Computed values

* trigonal Rb6Te5Se (space group P31m): PBEsol+D3(BJ) (remark: doubtful: it includes the strain energy of another functional's geometry) energy of mixing from RbSe and RbTe in the P-62m structure 2.063 meV/atom